| compound | symmetry | case | method | remark | ΔEf [eV] |
|---|---|---|---|---|---|
| MgScIr4Ga2 | P4/mmm | neutral Ir-on-Ga antisite (site 1 of 2), 32-atom cell, from the pure elements | r2SCAN+SOC | - | 2.9 |
| AlZnCuNi | P4mm, no. 99 | neutral Cu-on-Zn antisite, 32-atom cell, chemical potentials of the pure elements | WC | doubtful: it includes the strain energy of another functional's geometry | 0.4 |
| Fe2CaSiP | I4mm, no. 107 | neutral vacancy on the Ca sublattice, 25-atom cell, chemical potentials of the pure elements | r2SCAN+rVV10 | doubtful: the cells may be in different spin or electronic states, so their differences needn't come from the stated change | 2.5 |
| ordered PtSe1.6Te0.4 | P3m1, no. 156 | neutral vacancy on the Se sublattice (site 8 of 8), 45-atom cell, chemical potentials of the pure elements | rVV10 | doubtful | 1.7 |
| Mo2W4Ta3 | P-3m1, no. 164 | neutral vacancy on the Mo sublattice, 36-atom cell, chemical potentials of the pure elements | HSE06 hybrid DFT | doubtful: it includes the strain energy of another functional's geometry | 5.8 |
| AlCuPt | P-3m1, no. 164 | neutral vacancy on the Al sublattice, 36-atom cell, chemical potentials of the pure elements | r2SCAN meta-GGA | - | 2.3 |
| VMnYSi2 | I-4m2, no. 119 | neutral Si-on-Mn antisite, 25-atom cell, chemical potentials of the pure elements | r2SCAN meta-GGA | doubtful | 0.7 |
| SnZnMnSe4 | Imma, no. 74 | neutral interstitial Se, 28-atom cell, chemical potentials of the pure elements | HSE06 hybrid DFT | doubtful: it includes the strain energy of another functional's geometry | 2.0 |
| ordered InAs0.25Sb0.75 | Pm, no. 6 | neutral vacancy on the As sublattice, 32-atom cell, chemical potentials of the pure elements | DFT (PBEsol) | - | 2.2 |
| GaAl3As4 | I-42m | neutral Al vacancy (site 2 of 2), 32-atom cell, from the pure elements | MACE-MPA-0 (machine-learned potential) | - | 3.3 |
| Ti8CO4 | P-4m2 | neutral Ti interstitial, 26-atom cell, from the pure elements | DFT (PBEsol) | - | 5.2 |
| BaTe | Pm-3m | neutral Te interstitial, 32-atom cell, Ba-rich | WC | doubtful: it includes the strain energy of another functional's geometry | 3.6 |